Calculated properties

GGA-PBE run on cubic AlAs, +4.5% strain applied along the [001] axis finished: energy relative to the unstrained cell = 11.21 meV/atom, uniaxial stress, positive in tension = 3.549 GPa